Computed values

r2SCAN+SOC gives La4AuBr5 (space group C2/m) (remark: doubtful: it includes the strain energy of another functional's geometry) a formation energy from the elements of -1.84 eV per atom.
r2SCAN+SOC gives RhPt2 (space group I41/amd) (remark: doubtful: it includes the strain energy of another functional's geometry) a formation energy from the elements of -0.02 eV per atom.
PBEsol predicts that Sc3Zn2Ga (space group P4/mmm) has a formation energy from the elements of -0.48 eV per atom.
r2SCAN gives KRb2TiCl6 (space group R-3) a formation energy from the elements of -2.16 eV per atom.
PET-OMat-S (machine-learned potential) predicts that MnPt2Al (space group P4/mmm) (remark: not the ground state) has a formation energy from the elements of -0.73 eV per atom.
PET-OMat-S (machine-learned potential) predicts that AgNi4Sn (space group F-43m) has a formation energy from the elements of 0.03 eV per atom.
r2SCAN gives Zn3Al3Ga2 (space group R-3m) a formation energy from the elements of 0.07 eV per atom.
PET-OMat-S (machine-learned potential) predicts that Eu2SeS3 (space group Imm2) has a formation energy from the elements of -1.39 eV per atom.
PET-OMat-S (machine-learned potential) gives Ni2Cu4SnSb7 (space group Pm) a formation energy from the elements of 0.00 eV per atom.
OFR2 predicts that TiCu8 (space group I4/mmm) (remark: doubtful: it includes the strain energy of another functional's geometry) has a formation energy from the elements of 0.02 eV per atom.
optB86b-vdW gives In5As4Sb (space group Imm2) (remark: doubtful: it includes the strain energy of another functional's geometry) a formation energy from the elements of -0.15 eV per atom.
PET-OMAD-S (machine-learned potential) gives Au2Cu3Al2 (space group C2/m) a formation energy from the elements of -0.23 eV per atom.